Computed values

orthorhombic ordered Cs<sub>0.5</sub>Rb<sub>0.5</sub>S in Imm2 | PBEsol | mean electron effective mass: 0.69 m_e
tetragonal Li<sub>3</sub>InAl<sub>2</sub>S<sub>6</sub> in I-4 | PBEsol | mean electron effective mass: 0.41 m_e
rhombohedral Sc<sub>3</sub>In<sub>3</sub>HfSe<sub>8</sub> in R-3m | r²SCAN (remark: doubtful: the gap is so narrow that the bands may be inverted) | mean electron effective mass: 0.56 m_e
monoclinic RbKAuBi in P2<sub>1</sub>/m | PBEsol | mean electron effective mass: 0.39 m_e
rhombohedral CsLaTe<sub>2</sub> in R3m | r²SCAN | mean electron effective mass: 0.68 m_e
Ga4Sn2TeS in I-4 | TM (remark: doubtful: the gap is so narrow that the bands may be inverted) | mean electron effective mass: 0.03 m_e
hexagonal RbY<sub>2</sub>TlSe<sub>4</sub> in P-6m2 | TASK | mean electron effective mass: 0.77 m_e
rhombohedral La<sub>2</sub>YAlO<sub>6</sub> in R-3 | PBEsol (remark: doubtful: two programs disagree under PBEsol) | mean electron effective mass: 2.86 m_e
tetragonal Sr<sub>2</sub>LaAgF<sub>8</sub> in I4/mmm | TASK | mean electron effective mass: 0.99 m_e
RbNa2Sc3S6 in Cm | LDA (remark: doubtful) | mean electron effective mass: 0.85 m_e
Y2O2BrI in P4mm | HLE17 | mean electron effective mass: 1.86 m_e
trigonal Na<sub>2</sub>SnF<sub>6</sub> in P-31m | r²SCAN | mean electron effective mass: 0.66 m_e
monoclinic Li<sub>2</sub>InAlS<sub>2</sub>Se<sub>2</sub> in C2 | PBEsol | mean electron effective mass: 0.29 m_e
CsNaMg2Sb2 in P-3m1 | vdW-DF3-opt2 | mean electron effective mass: 0.30 m_e
monoclinic MgZn<sub>5</sub>Te<sub>2</sub>Se<sub>4</sub> in Cm | r²SCAN+D3(BJ) | mean electron effective mass: 0.13 m_e
tetragonal Fr<sub>2</sub>RbH<sub>3</sub> in I4/mmm | PBEsol | mean electron effective mass: 0.41 m_e
triclinic Ge<sub>3</sub>Se<sub>4</sub>O<sub>2</sub> in P1 | r²SCAN | mean electron effective mass: 0.39 m_e
orthorhombic ZnAsI in Cmcm | HSE06+D3(BJ) | mean electron effective mass: 0.21 m_e
Pb4ZnS3Se2 in I4mm | PBEsol (remark: doubtful: the gap is so narrow that the bands may be inverted) | mean electron effective mass: 0.22 m_e
trigonal KRb3SeSO6 in P3m1, trigonal | r²SCAN | mean electron effective mass: 2.33 m_e
tetragonal AgH<sub>4</sub>MoNSe<sub>4</sub> in I-4 | rMGGAC | mean electron effective mass: 1.49 m_e
KB2NbO6 in R-3 | TASK (remark: doubtful) | mean electron effective mass: 1.40 m_e
rhombohedral CsKLiP in R3m | SCAN+rVV10 (remark: doubtful: it relaxed to a cell whose proportions differ from the given one's by over 8%) | mean electron effective mass: 0.16 m_e
tetragonal ZnGa<sub>2</sub>SnN<sub>4</sub> in I-4 | HISS | mean electron effective mass: 0.20 m_e
orthorhombic YTiNO<sub>2</sub> in I2<sub>1</sub>2<sub>1</sub>2<sub>1</sub> | mBEEF | mean electron effective mass: 0.84 m_e
rhombohedral ordered Ga<sub>0.4</sub>Al<sub>0.6</sub>N in R3m | PBEsol | mean electron effective mass: 0.24 m_e
orthorhombic ZnCd<sub>3</sub>Se<sub>2</sub>Te<sub>2</sub> in Amm2 | r²SCAN | mean electron effective mass: 0.09 m_e
tetragonal CaZnO<sub>2</sub> in P-4m2 | PBEsol | mean electron effective mass: 0.26 m_e
rhombohedral ordered Rb<sub>0.5</sub>K<sub>0.5</sub>H in R3m | AM05 | mean electron effective mass: 0.47 m_e
trigonal ScInW<sub>2</sub>O<sub>8</sub> in P-3m1 | PBEsol | mean electron effective mass: 1.18 m_e
monoclinic MgZnZrTiN<sub>4</sub> in P2/m | r²SCAN (remark: doubtful) | mean electron effective mass: 0.54 m_e
LiGaF4 in Cmmm | PBEsol | mean electron effective mass: 0.62 m_e